DFT (r2SCAN) gives VTiSiC3 [P3m1] (at 6 GPa) a relative volume change of -2.816 %.
hybrid DFT (HSE06) predicts that ordered Ca$_2$NCl$_{0.5}$I$_{0.5}$ [P-6m2] (at 4 GPa) has a relative volume change of -5.904 %.
DFT (r2SCAN) predicts that Ga$_7$As$_4$Sb$_3$ [R3m] (at 8 GPa) has a relative volume change of -9.770 %.
DFT (r2SCAN) predicts that BaMn$_2$Bi$_2$ [I4/mmm] (at 1.5 GPa) has a relative volume change of -3.656 %.
DFT (r2SCAN) predicts that ScTiP2 [R-3m] (at 5 GPa) has a relative volume change of -3.762 %.
DFT (r2SCAN) gives AlSiCN [P3m1] (at 4 GPa) a relative volume change of -1.763 %.
DFT (r2SCAN) gives BaIn$_2$Ga$_2$ [I4/mmm] (at 6 GPa) a relative volume change of -9.485 %.
hybrid DFT (HSE06) gives Ac$_2$O$_3$ [P-3m1] (at 16 GPa) a relative volume change of -11.75 %.